Simulation summary

We ran PBE on monoclinic In5Ag4AuSn2 (space group Cm) and found that its DOS near EF (about ±0.4 eV) is 0.413 states/eV per atom.

When Ga2AlInP4 (space group Pm) is calculated with r²SCAN (remark: doubtful: it includes the strain energy of another functional's geometry), the formation energy from the elements is -0.51 eV/atom.

When the (001) surface of monoclinic AlGaS3 (space group C2/m) (20.3 Å thick layer) is calculated with AM05, the electron affinity (EA) is 4.72 eV.

We ran SCAN on HfZrN2 (space group P4/mmm) (under -0.8% of biaxial strain in the (001) plane) and found that its DOS near EF (about ±0.4 eV) is 0.287 states/eV per atom.

When B20 nickel monosilicide (space group P2_13) is calculated with AM05, the DOS near EF (about ±0.2 eV) is 0.329 states/eV per atom.

When the (11-20) surface of trigonal AlGaN2 (space group P3m1) (4.7 Å thick layer) is calculated with LDA, the ionisation energy is 5.74 eV.

We ran r²SCAN on the (100) surface of Cu3Al (space group Pmmn) (8.3 Å film) and found that its surface formation energy is 1.49 J m-2.

When a two-dimensional (2D) nanosheet of trigonal HfSSe (space group P3m1) (2-layer stack) is calculated with PBE0@PBE, the theoretical band gap is 2.12 eV.

We ran LDA on monoclinic TaInS2Se2 (space group Pm) and found that its theoretical band gap is 0.00 eV.

When the (11-20) surface of trigonal InAlYN3 (space group P3m1) (4.8 Å thick layer) is calculated with PBE (remark: doubtful: the gap is so narrow that the bands may be crossed or inverted), the theoretical band gap is 0.11 eV.

We ran vdW-DF-C09 on a neutral gold vacancy (V(Au)) (next to 2 Ag, 6 Au and 3 In) in trigonal InAgAu3 (space group P3m1) (30-atom supercell, elemental reference states) (remark: doubtful: it includes the strain energy of another functional's geometry) and found that its energy of formation is 1.04 eV.

We ran LDA on trigonal Cd2SeTe (space group P3m1) and found that its a-axis length is 4.395 Å, its unit-cell parameter c is 7.203 Å, its volumetric mass density is 5.945 g/cm^3, its mean distance to the closest neighbouring atom is 2.651 Å and its shortest interatomic distance is 2.604 Å.

When mercury incorporated on the indium sublattice (Hg(In)) (site 1 of 2) in monoclinic AlGa2In2As5 (space group Cm) (1-in-6 replacement) is calculated with PBEsol, the substitution energy is 1.01 eV.

When the (11-20) surface of rhombohedral SnGeSeTe (space group R3m) (8.4 Å thick layer) is calculated with r²SCAN, the mean distance to the closest neighbouring atom is 2.692 Å, the film thickness measured between the outermost atomic centers is 6.330 Å and the shortest interatomic distance is 2.630 Å.

We ran PBE on Ge2BiSbTe5 (space group Cm) (remark: doubtful: the gap is so narrow that the bands may be inverted) and found that its effective mass of electrons is 0.16 m_e.

We ran rSCAN on the (11-20) surface of B2NP (space group R3m) (10.1 Å film) and found that its electron affinity (EA) is 4.74 eV.

When the (010) surface of LiBO2 (space group P21/c) (10.9 Å film) is calculated with HSE06@PBE, the ionisation energy is 7.79 eV.

When orthorhombic Al4InSb5 (space group Imm2) is calculated with PET-OMat-S (machine-learned potential), the B0 is 45 GPa.

We ran PBE+D3(BJ) on a neutral Se vacancy (next to 2 Bi and 1 Sb) in BiSbSeTe2 (space group P1) (30-atom cell) and found that its mean outward displacement of first-shell atoms from the defect site is -0.126 Å and its maximum host-atom displacement Δr_max is 0.386 Å.

When a neutral hydrogen interstitial (H(i)) in monoclinic Zn5Mg3O8 (space group Pm) (32-atom supercell, elemental reference states) is calculated with PBE+D3(BJ) (remark: doubtful: it includes the strain energy of another functional's geometry), the energy of formation is 1.39 eV.

When As substituting for Si in Pt2Si (space group I4/mmm) (1 in 8) is calculated with PBEsol, the a-axis length is 3.916 Å, the unit-cell parameter c is 6.070 Å, the doped-site bond distance d_avg, averaged over the 8 nearest neighbours is 2.529 Å and the volumetric strain based on volume per atom is 1.451 %.

When a (11-20) slab of BiMg (ca. 9 Å thick) is calculated with r2SCAN+D3(BJ), the DOS near EF (about ±0.2 eV) is 0.318 states/eV per atom.

We ran PBE on germanium incorporated on the aluminum sublattice (Ge(Al)) (site 3 of 4) in orthorhombic Al4TaTi (space group Amm2) (1-in-24 replacement) and found that its substitution energy is 0.48 eV.

We ran PBE on a two-dimensional (2D) nanosheet of rhombohedral ferrous chloride (FeCl2) (space group R-3m) (4-layer stack) and found that its DOS near EF (about ±0.2 eV) is 0.848 states/eV per atom, its spin polarization near the Fermi level is -100 % and its largest local magnetic moment (spin contribution) is 3.409 μB.

When the (100) surface of eta2-CuAl (15.9 Å thick layer) is calculated with PBE, the WF is 4.02 eV.

We ran PBE+D3(BJ) on orthorhombic WNbS4 (space group Pmmn) (remark: doubtful) and found that its DOS near EF (about ±0.4 eV) is 0.427 states/eV per atom.

When the (100) surface of tetragonal yttrium tetraboride (YB4) (space group P4/mbm) (7.0 Å thick layer) is calculated with LDA, the mean distance to the closest neighbouring atom is 1.839 Å, the film thickness measured between the outermost atomic centers is 5.998 Å and the shortest interatomic distance is 1.602 Å.

We ran PBEsol on the (10-11) surface of AlB2-type NbB2 (space group P6/mmm) (16.6 Å film) and found that its WF is 4.47 eV. Experiment gives NbB2 (P6/mmm) a work function of 3.65 eV (thermionic emission).

We ran HSE06 on a two-dimensional (2D) nanosheet of carbon (C) (remark: doubtful) and found that its WF is 4.28 eV.

When the (10-10) surface of wurtzite magnesium telluride (space group P6_3mc) (7.9 Å thick layer) is calculated with SCAN (remark: doubtful: it includes the strain energy of another functional's geometry), the surface formation energy is 0.35 J m-2.

When hcp lanthanum (space group P6_3/mmc) is calculated with TPSS, the DOS near EF (about ±0.4 eV) is 1.806 states/eV per atom.

When aluminum incorporated on the silicon sublattice (Al(Si)) in 3C-silicon carbide (1-in-16 replacement) is calculated with PBEsol, the substitution energy is 1.80 eV.